First-principles data

* Sr3Au3Ga8 (C2/m): r2SCAN volume per atom 20.8 Å^3/atom
* LiTlNpCl5 (C2/c): r2SCAN+rVV10 volume per atom 29.5 Å^3/atom
* Na2AgRhF8 (Cmmm): r2SCAN volume per atom 14.0 Å^3/atom
* Fe3RhAs4 (Pm): r2SCAN volume per atom 14.7 Å^3/atom
* Ca2MgAg5 (I4/mmm): r2SCAN volume per atom 21.2 Å^3/atom
* MnAm6Si2S14 (P3): r2SCAN volume per atom 21.9 Å^3/atom
* Ca2PdGa6 (P-3m1): r2SCAN volume per atom 19.0 Å^3/atom
* CoPd3Pt4 (I4/mmm): r2SCAN volume per atom 14.8 Å^3/atom